DFT results

Formula & System & Functional & Remark & d_O–O [Å] & Highest defect-mode frequency in the harmonic, fixed-host approximation [cm^-1] & Mean atoms-in-molecules (AIM) charge of that oxygen [e] \\
\hline
molecular O$_{2}$ trapped interstitially in an amorphous In/Ga/Zn oxide, In:Ga:Zn = 2:1:3 & charge 0, as a triplet O2 molecule, with O bonded to Zn at 2.36 Å, Zn at 2.43 Å, and O bonded to Zn at 2.20 Å & r2SCAN & a learned potential made the glass & 1.243 & 1321 & -0.21 \\
molecular O$_{2}$ trapped interstitially in an amorphous In/Ga/Zn oxide, In:Ga:Zn = 1:3:2 & charge -1, as a superoxide ion, with O bonded to Zn at 2.05 Å, In at 2.50 Å, and O bonded to Ga at 2.19 Å & r2SCAN & a learned potential made the glass & 1.328 & 1160 & -0.40 \\